First-principles data

Q: What does LAK give for O6 Pb1 S2 Sr1 [Pm]?
A: The electron band mass is 1.11 m_e.

Task: estimate the PBE+D3(BJ) result for Cd1 O7 Si2 Sn1 [C2].
Answer: electron band mass 0.36 m_e

Task: estimate the r2SCAN meta-GGA result for a freestanding sheet of Hf1 S1 Se1 [P3m1] (3 layers).
Answer: electron band mass 0.41 m_e

Q: What does DFT (PBE) give for Sn2GeSeTe2 [P21/m] (remark: doubtful: the gap is so narrow that the bands may be inverted)?
A: The electron band mass is 0.10 m_e.